At the transition-state theory on optB88-vdW//r²SCAN+rVV10 level, the reaction Hf(OtBu)4 → C16H35HfO4* + H* (by C-H scission; Hf(OtBu)4 = tetrakis(tert-butoxo)hafnium) at a full inhibitor layer of (dimethylamino)trimethylsilane (bound by SiMe3(NMe2) → SiC5H14N* + ½ H2; 2.0 per nm²) on bare W(110) surface (10 Pa gas pressure, 1.48 nm² cell) (remark: not checked against measurements; assumes that the H is carried off; with estimated vibrations) shows a log10 of the net rate per site in s⁻¹, ignoring competing reactions (150 °C) of -15.8, a log10 of the net rate per site in s⁻¹, ignoring competing reactions (250 °C) of -14.2 and a log10 of the net rate per site in s⁻¹, ignoring competing reactions (350 °C) of -13.0.

At the transition-state theory on HSE06-D3(BJ)//r²SCAN+rVV10 level, the reaction O-[C3H9Si]* + Ru(EtCp)2 → O-Ru(EtCp)* + [C3H9Si]EtCp (Ru(EtCp)2 = bis(ethylcyclopentadienyl)ruthenium) at a full inhibitor layer of (diethylamino)trimethylsilane (bound by SiMe3(NEt2) + H* → SiC3H9* + C4H11N; 2.8 per nm²) on amorphous SiO2 surface with an OH density of 4.1 nm⁻² (10 Pa gas pressure, 1.45 nm² cell) (remark: not checked against measurements; a structure isn't fully relaxed; from a constrained structure, not a true saddle; one patch of a glass that a learned potential made; the final products' energy is unknown; the slab has a lower form; with estimated vibrations) shows a log10 of the net rate per site in s⁻¹, ignoring competing reactions (150 °C) of -31.9, a log10 of the net rate per site in s⁻¹, ignoring competing reactions (250 °C) of -26.4 and a log10 of the net rate per site in s⁻¹, ignoring competing reactions (350 °C) of -22.7.

At the transition-state theory on rev-vdW-DF2//r²SCAN+rVV10 level, the reaction [C5H6O2]H* + HfCp(OMe)3 → [C5H6O2]Hf(C5H5)(OMe)2* + MeOH (HfCp(OMe)3 = (cyclopentadienyl)trimethoxohafnium) at a full inhibitor layer of acetylacetone (enol) (bound by Hacac → C5H7O2* + ½ H2; 2.5 per nm²) on bare Ru(0001) surface (10 Pa gas pressure, 1.57 nm² cell) (remark: not checked against measurements; with estimated vibrations) shows a log10 of the net rate per site in s⁻¹, ignoring competing reactions (150 °C) of -8.1, a log10 of the net rate per site in s⁻¹, ignoring competing reactions (250 °C) of -7.7 and a log10 of the net rate per site in s⁻¹, ignoring competing reactions (350 °C) of -7.4.

At the transition-state theory on r²SCAN+rVV10 level, the reaction C2H5S* → C2H5* + S* at a full inhibitor layer of ethanethiol (bound by EtSH → C2H5S* + ½ H2; 6.1 per nm²) on bare Cu(111) (1.48 nm² cell) (remark: this method missed its lab check on layers' densities and losses; a higher saddle may lie on the way; a surface atom is also pulled from its site; the product can fall back, so it assumes a further step that takes 1 s; the products may lie far above their lowest places) shows a log10 of the net rate per site in s⁻¹, ignoring competing reactions (150 °C) of -8.3, a log10 of the net rate per site in s⁻¹, ignoring competing reactions (250 °C) of -6.7, a log10 of the net rate per site in s⁻¹, ignoring competing reactions (350 °C) of -5.7 and a log10 of the net rate per site in s⁻¹, ignoring competing reactions (450 °C) of -4.9.

According to transition-state theory on optB88-vdW//r²SCAN+rVV10, the reaction O-H* + HfCl4 → O-HfCl3* + HCl at a full inhibitor layer of ethanol (bound by EtOH + OH* → C2H5O* + H2O; 5.9 per nm²), less one molecule per cell, on amorphous HfO2 surface with an OH density of 6.7 nm⁻² (10 Pa gas pressure, 1.19 nm² cell) (remark: not checked against measurements; one patch of a glass that a learned potential made; with estimated vibrations) has a log10 of the net rate per site in s⁻¹, ignoring competing reactions (150 °C) of -5.1, a log10 of the net rate per site in s⁻¹, ignoring competing reactions (250 °C) of -4.4 and a log10 of the net rate per site in s⁻¹, ignoring competing reactions (350 °C) of -3.8.

According to transition-state theory on HSE06-D3(BJ)//r²SCAN+rVV10, the reaction O-[C4H12NSi]* + HfCl4 → O-HfCl3* + [C4H12NSi]Cl at a full inhibitor layer of bis(dimethylamino)dimethylsilane (bound by SiMe2(NMe2)2 + H* → SiC4H12N* + C2H7N; 2.0 per nm²), less one molecule per cell, on β-Si3N4(0001) with 6.0 OH and 6.0 NH per nm² (1.50 nm² cell, gas at 10 Pa) (remark: not checked against measurements; the slab has a lower form; with estimated vibrations) has a log10 of the net rate per site in s⁻¹, ignoring competing reactions (150 °C) of -32.2, a log10 of the net rate per site in s⁻¹, ignoring competing reactions (250 °C) of -23.5 and a log10 of the net rate per site in s⁻¹, ignoring competing reactions (350 °C) of -17.7.

At the transition-state theory on rev-vdW-DF2//r²SCAN+rVV10 level, the reaction [C6H6N]* + Ru(EtCp)2 → EtCp* + [C6H6N]Ru(EtCp)* (Ru(EtCp)2 = bis(ethylcyclopentadienyl)ruthenium) at a full inhibitor layer of aniline (bound by aniline → C6H6N* + ½ H2; 4.5 per nm²), less one molecule per cell, on clean (100) surface of TiN (10 Pa gas pressure, 1.78 nm² cell) (remark: not checked against measurements; a lower path may exist; from a constrained structure, not a true saddle; its electronic state is in doubt; the final products' energy is unknown; with estimated vibrations) shows a log10 of the net rate per site in s⁻¹, ignoring competing reactions (150 °C) of -53.4, a log10 of the net rate per site in s⁻¹, ignoring competing reactions (250 °C) of -43.4 and a log10 of the net rate per site in s⁻¹, ignoring competing reactions (350 °C) of -36.5.

According to transition-state theory on optB88-vdW//r²SCAN+rVV10, the reaction [C2H3O2]* + Ru(tmm)(CO)3 → [C2H3O2]Ru(tmm)(CO)2* + CO (Ru(tmm)(CO)3 = tricarbonyl(trimethylenemethane)ruthenium) at a full inhibitor layer of acetic acid (bound by AcOH → C2H3O2* + ½ H2; 6.8 per nm²) on bare Co(0001) (1.47 nm² cell, gas at 10 Pa) (remark: not checked against measurements; from a constrained structure, not a true saddle; the separated products may be too high; with estimated vibrations) has a log10 of the net rate per site in s⁻¹, ignoring competing reactions (150 °C) of -17.6, a log10 of the net rate per site in s⁻¹, ignoring competing reactions (250 °C) of -14.5 and a log10 of the net rate per site in s⁻¹, ignoring competing reactions (350 °C) of -12.3.

At the transition-state theory on optB88-vdW//r²SCAN+rVV10 level, the reaction [C6H6N]* + MoO2Cl2 → Cl* + [C6H6N]MoO2Cl at a full inhibitor layer of aniline (bound by aniline + OH* → C6H6N* + H2O; 4.3 per nm²), less one molecule per cell, on amorphous InGaZnO4 surface with an OH density of 6.9 nm⁻² (10 Pa gas pressure, 1.16 nm² cell) (remark: not checked against measurements; an unconfirmed saddle; in the adsorbed product the ligand only bridges to the surface; one patch of a glass that a learned potential made; the slab has a lower form; with estimated vibrations) shows a log10 of the net rate per site in s⁻¹, ignoring competing reactions (250 °C) of -4.7, a log10 of the net rate per site in s⁻¹, ignoring competing reactions (400 °C) of -2.6 and a log10 of the net rate per site in s⁻¹, ignoring competing reactions (550 °C) of -1.2.

According to transition-state theory on optB88-vdW//r²SCAN+rVV10, the reaction Ru(EtCp)2 → C14H17Ru* + H* (by C-H scission, and then H2O leaves to the gas; Ru(EtCp)2 = bis(ethylcyclopentadienyl)ruthenium) at a full inhibitor layer of bis(dimethylamino)dimethylsilane (bound by SiMe2(NMe2)2 + H* → SiC4H12N* + C2H7N; 1.4 per nm²), less one molecule per cell, on Cu2O(100) slab with 5.6 bridge-bonded OH per nm² (native Cu oxide model) (10 Pa gas pressure, 1.43 nm² cell) (remark: not checked against measurements; with estimated vibrations) has a log10 of the net rate per site in s⁻¹, ignoring competing reactions (150 °C) of -5.3, a log10 of the net rate per site in s⁻¹, ignoring competing reactions (250 °C) of -3.0 and a log10 of the net rate per site in s⁻¹, ignoring competing reactions (350 °C) of -2.6.

At the transition-state theory on r²SCAN+rVV10 level, the reaction C2H5* + H2 → C2H6 + H* at a full inhibitor layer of iodoethane (bound by EtI + H* → C2H5* + HI; 4.5 per nm²) on amorphous Al2O3 surface with an OH density of 7.2 nm⁻² (10 Pa gas pressure, 1.11 nm² cell) (remark: this method missed its lab check on layers' densities and losses; one patch of a glass that a learned potential made; the slab has a lower form; with estimated vibrations) shows a log10 of the net rate per site in s⁻¹, ignoring competing reactions (150 °C) of -41.0, a log10 of the net rate per site in s⁻¹, ignoring competing reactions (250 °C) of -32.8, a log10 of the net rate per site in s⁻¹, ignoring competing reactions (350 °C) of -27.2 and a log10 of the net rate per site in s⁻¹, ignoring competing reactions (450 °C) of -23.2.

At the transition-state theory on ωB97M-V//r²SCAN+rVV10 level, the reaction Mo(CO)5* + H2 → Mo(CO)4(H2)* + CO on Si(100)-(2×1), with one H on each dimer atom, carrying the product of Mo(CO)6 → Mo(CO)5* + CO (10 Pa gas pressure, 1.18 nm² cell) (remark: not checked against measurements; a lower path may exist; the ligand could probably leave far faster unaided) shows a log10 of the net rate per site in s⁻¹, ignoring competing reactions (150 °C) of -11.2, a log10 of the net rate per site in s⁻¹, ignoring competing reactions (250 °C) of -8.1, a log10 of the net rate per site in s⁻¹, ignoring competing reactions (350 °C) of -5.9 and a log10 of the net rate per site in s⁻¹, ignoring competing reactions (450 °C) of -4.4.